DFT results

Nd11Ni4In9 in Cmmm, (230)-oriented surface, without spin polarization
functional: r2SCAN
surface formation energy: 1.04 J/m2

In2Hf7N8 in P-6m2
functional: r2SCAN
cell volume per atom: 13.3 Å³ per atom

Mg6IrV11O36 in Cm
functional: r2SCAN
mass density: 4.04 g/cm^3
decomposition energy (negative if stable): 40 meV per atom
E_coh per atom: 5.69 eV per atom

Be6BPO4N4 in P-42m
functional: r2SCAN+rVV10
modulus of elasticity in shear: 204 GPa
tensile modulus: 482 GPa

CuBe2AlO4 in R-3m
functional: r2SCAN+U
enthalpy of formation: -2.71 eV per atom

ordered CuGaTe0.0625SeS0.9375 in P2
functional: r2SCANh
cell volume per atom: 20.4 Å³ per atom

NiAg6Au17 in P-62m, (0001)-oriented surface, slab: large
functional: the study of adsorption in BEEF-vdW (on RPBE's structures)
BEEF-vdW ensemble spread in ΔE_ads(COOH): 0.20 eV
BEEF-vdW ensemble spread in ΔE_ads(HCOO): 0.22 eV
Bayesian error estimate σ for the difference in COOH and HCOO adsorption energies (BEEF-vdW): 0.10 eV

Zn3Rh2TiO8 in C2/m
functional: r2SCAN
modulus of elasticity in shear: 58 GPa
tensile modulus: 158 GPa

Y8AuSc7O16(O2)8 in Cm
functional: r2SCAN
enthalpy of formation: -2.93 eV per atom

CuGaSi2P4 in I-42m
functional: DD-r2SCANH with spin-orbit coupling
minimum direct energy gap less the fundamental gap with the dielectric-dependent hybrid DD-r²SCANH: 0.10 eV

KZr2N3 in I4/mmm
functional: HSE06
computed lowest direct bandgap: 2.17 eV
computed energy gap including spin-orbit interaction: 2.14 eV

LaTh3C4 in Cm
functional: r2SCAN+rVV10
remark: the magnetic order is undecided
magnetic moment per atom: 0.09 μB/atom